DFT results

Task: estimate the PBEsol result for In2Ga2PAs3 [F-43m].
Answer: cell volume per atom 25 A^3/atom